TaIr2 (I41/amd)
functional: DFT-HSE06
electronic density of states near the Fermi level (within about 0.4 eV): 0.327 states/eV per atom